Crystal, System, Theory, Remark, Result
gaseous ZnH(NMe2), name: (dimethylamido)hydridozinc, r2SCAN-D4//ωB97X-D3(BJ), not checked against measurements, vertical ionization potential 7.55 eV; adiabatic IP 7.39 eV
gaseous MoCp2(OH)2, name: bis(cyclopentadienyl)dihydroxomolybdenum, B2GP-PLYP-D3(BJ)//ωB97X-D3(BJ), not checked against measurements, vertical ionization potential 6.41 eV; adiabatic IP 6.08 eV
gaseous Nb(OH)3, name: trihydroxoniobium, PBE0-D3(BJ)//ωB97X-D3(BJ), not checked against measurements; a ground state's spin is unsure, vertical ionization potential 6.21 eV; adiabatic IP 6.13 eV; AEA 0.49 eV
gaseous Si(iBu)F3, name: trifluoro(isobutyl)silane, ωB97M-V//ωB97X-D3(BJ), not checked against measurements, vertical ionization potential 11.47 eV; adiabatic IP 10.36 eV
gaseous VMe2, name: dimethylvanadium, PBE0-D3(BJ)//ωB97X-D3(BJ), not checked against measurements, vertical ionization potential 7.46 eV; adiabatic IE with rearrangement upon ionization 6.43 eV; electron affinity at the fixed neutral geometry 0.51 eV; AEA 0.65 eV; E(neutral) − E(anion) at the anion's equilibrium geometry 0.75 eV
gaseous Ti(OEt)4, name: tetraethoxotitanium, ωB97M-V//ωB97X-D3(BJ), not checked against measurements, vertical ionization potential 9.52 eV; adiabatic IP 8.59 eV; AEA 0.57 eV; E(neutral) − E(anion) at the anion's equilibrium geometry 1.39 eV
gaseous Rh(C5Me5)(CO), name: carbonyl(pentamethylcyclopentadienyl)rhodium, B2GP-PLYP-D3(BJ)//ωB97X-D3(BJ), not checked against measurements; a ground state's spin is unsure, vertical ionization potential 6.21 eV; adiabatic IP 6.06 eV; electron affinity at the fixed neutral geometry 1.00 eV; AEA 1.32 eV
gaseous SiH3(OEt), name: ethoxysilane, r2SCAN-D4//ωB97X-D3(BJ), not checked against measurements, vertical ionization potential 10.03 eV; adiabatic IP 9.62 eV
gaseous HfCl4(AsH3), name: (arsine)tetrachlorohafnium, ωB97M-V//ωB97X-D3(BJ), not checked against measurements, vertical ionization potential 10.45 eV; adiabatic IP 9.55 eV; electron affinity at the fixed neutral geometry 0.68 eV; AEA 1.09 eV; E(neutral) − E(anion) at the anion's equilibrium geometry 1.84 eV
gaseous AlMe2(NiPr2), name: (diisopropylamido)dimethylaluminium, r2SCAN-D4//ωB97X-D3(BJ), this method's mean absolute error is over its lab check's limit, vertical ionization potential 7.58 eV
gaseous SiF3(OEt), name: ethoxytrifluorosilane, CCSD(T)//ωB97X-D3(BJ), not checked against measurements, vertical ionization potential 11.99 eV; adiabatic IP 11.02 eV
gaseous POBr2, name: dibromooxophosphorus, r2SCAN-D4//ωB97X-D3(BJ), not checked against measurements, vertical ionization potential 9.67 eV; adiabatic IP 8.72 eV; electron affinity at the fixed neutral geometry 2.66 eV; AEA 3.60 eV; E(neutral) − E(anion) at the anion's equilibrium geometry 4.11 eV
gaseous Cu(OEt), name: ethoxocopper, B2GP-PLYP-D3(BJ)//ωB97X-D3(BJ), not checked against measurements, vertical ionization potential 8.53 eV; adiabatic IP 8.33 eV; electron affinity at the fixed neutral geometry 0.95 eV; AEA 1.03 eV; E(neutral) − E(anion) at the anion's equilibrium geometry 1.15 eV
gaseous BCl(OiPr), name: chloro(isopropoxo)boron, PBE0-D3(BJ)//ωB97X-D3(BJ), not checked against measurements, vertical ionization potential 8.20 eV; adiabatic IP 6.36 eV; electron affinity at the fixed neutral geometry 0.26 eV; AEA (anion consists of loosely bound fragments) 0.88 eV; anion vertical detachment energy (anion consists of loosely bound fragments) 4.19 eV
gaseous Si2, name: disilicon, r2SCAN-D4//ωB97X-D3(BJ), not checked against measurements, vertical ionization potential 7.85 eV; electron affinity at the fixed neutral geometry 2.10 eV; E(neutral) − E(anion) at the anion's equilibrium geometry 2.19 eV
gaseous AlMe3(NH3), name: amminetrimethylaluminium, B2GP-PLYP-D3(BJ)//ωB97X-D3(BJ), not checked against measurements, vertical ionization potential 8.94 eV; adiabatic IP 7.94 eV
gaseous GaEt2Cl, name: chlorodiethylgallium, CCSD(T)//ωB97X-D3(BJ), -, vertical ionization potential 9.55 eV
gaseous Ti(C5Me5)(OMe), name: methoxo(pentamethylcyclopentadienyl)titanium, B2GP-PLYP-D3(BJ)//ωB97X-D3(BJ), not checked against measurements, vertical ionization potential 5.50 eV; adiabatic IP 5.42 eV
gaseous SeH(tBu), name: (tert-butyl)hydridoselenium, r2SCAN-D4//ωB97X-D3(BJ), this method's mean absolute error is over its lab check's limit, vertical ionization potential 8.49 eV
gaseous La(OH)3, name: trihydroxolanthanum, r2SCAN-D4//ωB97X-D3(BJ), not checked against measurements, vertical ionization potential 9.24 eV; adiabatic IP 8.77 eV; electron affinity at the fixed neutral geometry 0.25 eV; AEA 0.33 eV; E(neutral) − E(anion) at the anion's equilibrium geometry 0.46 eV
gaseous CoCl2(NMe3), name: dichloro(trimethylamine)cobalt, PBE0-D3(BJ)//ωB97X-D3(BJ), not checked against measurements, vertical ionization potential 8.93 eV; electron affinity at the fixed neutral geometry 1.11 eV; AEA 1.30 eV; E(neutral) − E(anion) at the anion's equilibrium geometry 1.61 eV
gaseous Zn(nBu), name: butylzinc, r2SCAN-D4//ωB97X-D3(BJ), not checked against measurements, vertical ionization potential 7.05 eV; adiabatic IP 6.81 eV; electron affinity at the fixed neutral geometry 0.61 eV; AEA 0.70 eV; E(neutral) − E(anion) at the anion's equilibrium geometry 0.78 eV
gaseous Ti(NMe2)3, name: tris(dimethylamido)titanium, B2GP-PLYP-D3(BJ)//ωB97X-D3(BJ), not checked against measurements, vertical ionization potential 5.48 eV; adiabatic IP 5.30 eV
gaseous SnMe3(iPr), name: isopropyltrimethyltin, r2SCAN-D4//ωB97X-D3(BJ), not checked against measurements, vertical ionization potential 8.41 eV; adiabatic IP 7.51 eV